{"compound": "KNaUF6", "space_group": "P-3", "method": "r²SCAN+U", "E above hull [meV per atom]": 0.0, "density ρ [g/cm3]": 5.27}